DFT results

Within ωB97M-V/SMD//B3LYP-D4 with no outer waters, [GaF(OH)(H<sub>2</sub>O)<sub>4</sub>]+ in water (octahedral, S = 0) is found to have a bond order between gallium and fluorine from Wiberg analysis of 0.52, a WBO(Ga–OH) of 0.66, a smallest WBI between Ga and a coordinated water molecule of 0.33 and a max Wiberg BO for Ga–aqua bonds of 0.34.